Formula; System; Theory; Remark; Result
thermal ALD cycle TaI5 → purge → SiH2I2 → purge for TaSi2 on the Si-terminated (10-12) surface of TaSi2; doses: 10 Pa for 2 s then 100 Pa for 10 s, with 5 s purges; a mean-field microkinetic model on optB88-vdW//rev-vdW-DF2 (worse than guessing on published processes); "this model missed its lab check; growth from the precursor alone may be false; saturation is unsure, as dense layers rebuild the surface; no growth of TaSi2; that may be false, as this functional puts deposition too far uphill; the outcome rests on a by-product's vapour pressure, which is very unsure"; "net GPC (Si, 200 °C) 0.00 atoms/nm²; net GPC (Ta, 200 °C) 0.00 atoms/nm²"
AB-type thermal ALD process (A = TiBr4, B = SiH3CH3) for TiSi2 on Si-terminated TiSi2(111) in the C54 structure; doses: 10 Pa for 2 s then 100 Pa for 10 s, with 5 s purges; a mean-field microkinetic model on optB88-vdW//rev-vdW-DF2 (worse than guessing on published processes); "this model missed its lab check; saturation is unsure, as dense layers rebuild the surface; no growth of TiSi2, with solid C favoured; that may be false, as this functional puts deposition too far uphill; not yet steady"; "net GPC (Si, 200 °C) 0.00 atoms/nm²; net GPC (Ti, 200 °C) 0.00 atoms/nm²; net GPC (Si, 300 °C) 0.00 atoms/nm²; net GPC (Ti, 300 °C) 0.00 atoms/nm²"
thermal ALD of WSi2 on Si-terminated tetragonal WSi2(112) using W(CH3)6, SiHCl3 and H2 in sequence; doses: 10 Pa for 2 s then 100 Pa for 10 s then 100 Pa for 10 s, with 5 s purges; a mean-field microkinetic model on r²SCAN+rVV10//rev-vdW-DF2 (worse than guessing on published processes); "this model missed its lab check; growth from the precursor alone may be false; the model has no sink for the precursor's carbon, so any that stays limits growth; saturation is unsure, as dense layers rebuild the surface; no growth of WSi2, with solid C favoured; that may be false, as this functional puts deposition too far uphill; not yet steady"; "net GPC (Si, 200 °C) 0.00 atoms/nm²; net GPC (W, 200 °C) 0.016 atoms/nm²"